First-principles data

## a-InGaZnO4 (cooling rate 3 K/ps), O atom (bonded to 1 Ga and 3 Zn; 2.92 Å from the defect) at interstitial H (charge +1; as a hydroxyl; nearest metals Ga at 2.5 Å, Zn at 2.7 Å, Zn at 2.7 Å, In at 2.8 Å and Zn at 2.8 Å)
r²SCAN results
remark: such values missed their lab check; a learned potential made the glass
quadrupole coupling C_Q of ¹⁷O: 2.64 MHz
field-gradient asymmetry η: 0.59

## ScRuP (space group P-62m), r2SCAN structure
HSE06 results
ballistic conductance per area (across the (0001) plane): 0.768 ×10¹⁵ S/m²
ballistic conductance per area (across the (10-10) plane): 0.112 ×10¹⁵ S/m²
ballistic conductance per area (across the (11-20) plane): 0.111 ×10¹⁵ S/m²
ballistic conductance per area (across the (10-11) plane): 0.650 ×10¹⁵ S/m²

## SnF4(001) facet, reaction Sn* + F* + Hhfac(g) → Sn(hfac)* + HF(g) at a top Sn atom (originally bonded to 6 F), 1.65 nm² supercell
HSE06-D3(BJ)//r2SCAN+rVV10 results
remark: not checked against measurements
reaction energy of the ligand's uptake: 0.16 eV

## adsorbate-free Mo (110) facet, surface Mo atom (bonded to 10 Mo, and to Al of the adsorbate; level with the adsorbate-free surface's top heavy atom; one of 2 alike) beside the adsorbed product of the step AlMe2* → AlMe* + Me* (earlier: AlMe3 monomer dissociates at its bond to Me), adsorbed at an areal density of 0.89/nm²
RPBE ΔSCF on r2SCAN+rVV10 geometries results
remark: its lab check passed, but had no case like this; the product may have lower forms
core-level Mo 3d5/2 binding energy (from the Fermi level, calibrated to one measured line): 227.53 eV
core-level Mo 3d5/2 binding-energy shift (relative to the substrate's own line): -0.36 eV

## V_O defect in amorphous In-Ga-Zn oxide, In/Ga/Zn = 3/2/1, averaged over 3 sites, each O site surrounded by 3 In + 1 Ga, Fermi level at the conduction band minimum, referenced to ½O2
HSE06 results
remark: a learned potential made the glass; not checked against measurements; some of its traps are shallow in r2SCAN, and may ionise in a larger cell
formation energy (charge 0): 3.68 eV

## Cu(111) (clean surface), ordered monolayer of the phosphonic acid C2H7O3P (R-PO(OH)2 → RPO3H* + ½ H2, R = ethyl), 1-molecule cell, 4.55 molecules/nm²
r2SCAN+rVV10 on rev-vdW-DF2 geometries results
remark: this kind of calculation missed its lab check; such changes were mostly too negative
change in work function on coating: -1.19 eV

## fcc Cu(111) / 1 atomic plane of bcc W(110) / fcc Cu(111) junction, stacking sequence from the bottom, 9:7:9 surface-cell match, coherency strain at most 1.7%, relative azimuthal rotation of close-packed rows between neighbours 7° then 7°, untwinned leads of identical orientation
PBEsol + Landauer transport results
remark: the same calculation in r2SCAN missed its lab check on sharp joins of pure metals; an idealized interface
specific resistance: 0.736 fΩ m²
mean electron reflection probability: 45.0 %
Landauer conductance per area: 0.6117 ×10¹⁵ S/m²

## gas-phase dissociation Si(OH)(OEt)2 → Si(OH)(OEt) + OEt
r2SCAN-D4//ωB97X-D3(BJ) results
remark: not checked against measurements; a structure keeps a stray imaginary mode
bond dissociation energy at 0 K: 2.88 eV

## Si_Zn + H near the interface of amorphous Al2O3 on amorphous InGaZn4O7, a-InGaZn4O7 side of interface 1, d = 2.6 Å
HSE06 results
remark: one site in one model; includes a wider rearrangement of the stack; not checked against measurements
binding energy (positive if bound) relative to interstitial H 6.9 Å into the amorphous InGaZn4O7 (Fermi level at the VBM of amorphous InGaZn4O7): -0.71 eV
binding energy (positive if bound) relative to interstitial H 6.9 Å into the amorphous InGaZn4O7 (Fermi level at mid-gap of amorphous InGaZn4O7): -0.71 eV

## CH3N(CH3)CHCH(CH3)O* → CH3CHCHN(CH3)CH3* + O* on Ni/Si-terminated NiSi(111)
rev-vdW-DF2 results
remark: not checked against measurements
reaction energy (each species adsorbed separately): -1.03 eV

## one layer of pseudomorphic Rh on Ru(0001)
r2SCAN+rVV10 results
remark: the added element's arrangement is assumed
d-band centre of top-layer Rh relative to the Fermi level: -1.98 eV

## bimolecular gas-phase exchange MoO2F2 + Al(CH3)3 → MoO2(CH3)F + Al(CH3)2F
ωB97M-V//ωB97X-D3(BJ) results
remark: not checked against measurements
reaction enthalpy at 298 K: -78.7 kJ/mol
Gibbs energy of reaction at 100 °C and 1 bar: -83.9 kJ/mol
Gibbs energy of reaction at 200 °C and 1 bar: -85.7 kJ/mol
Gibbs energy of reaction at 300 °C and 1 bar: -87.4 kJ/mol
Gibbs energy of reaction at 400 °C and 1 bar: -89.3 kJ/mol

## the aqueous cleavage of the Si-O bond of SiH3-OH by HF2⁻, 3 further explicit waters, etchant at 1 mol/L, associative path
PBE0-D3(BJ)/SMD//B3LYP-D4 results
remark: this method missed its lab check; the change with temperature is unreliable
log10 of the Eyring rate per bond in s⁻¹ (80 °C, 1 mol/L of etchant): 3.0

## wurtzite ZnO with Co replacing Zn at the 180° domain wall on (21-30), IDB* model, kink interval 2½ cells, step mechanism: kink motion, charge: 0, wall area per defect: 89 Å²
LDA on r2SCAN+rVV10 geometries results
remark: not checked against measurements; one structure has almost no gap
barrier for the wall to step through the defect (easier direction): 0.550 eV
barrier for the wall to step through the defect (harder direction): 0.552 eV
highest overall climb for the wall to pass the defect (easier direction): 0.561 eV
highest overall climb for the wall to pass the defect (harder direction): 0.562 eV

## tantalum disilicide (space group P6222, hexagonal), off-center O on Si's site
LAK + defect scattering theory results
remark: not checked against measurements; another form has nearly the same energy
residual resistivity in the dilute limit (averaged over directions): 49.5 μΩ cm per at.%

## isolated system of one neutral nitrogen atom and one neutral barium atom, lowest-energy electronic solution found, vs. two non-interacting atoms
scalar-relativistic MP2 results
remark: not checked against measurements
interaction energy (0.2 Å apart): 7174.1 eV
interaction energy (0.25 Å apart): 4421.0 eV
interaction energy (0.35 Å apart): 2034.4 eV
interaction energy (0.4 Å apart): 1462.9 eV
interaction energy (0.45 Å apart): 1066.2 eV
interaction energy (0.5 Å apart): 786.6 eV